HSE06 run on Ba₈Sb₃P (space group Amm2, orthorhombic) (remark: doubtful: the cell and its end members may not have kept one structure) finished: energy of mixing ΔE_mix (reference states: Ba₂Sb and Ba₂P, both in space group I4/mmm) = 14.28 meV/atom